triclinic C₃₀H₂₈F₄N₁₂O₆ in P1̄ by r2SCAN+rVV10 => effective mass mn* for electrons 2° away from the a axis 36 m_e
tetragonal Sr₂Zn₃InAl₄ in P4̄m2 by r²SCAN => shortest Zn–Al bond length 2.55 Å, shortest In–Al bond length 2.73 Å, shortest Sr–Zn bond length 3.33 Å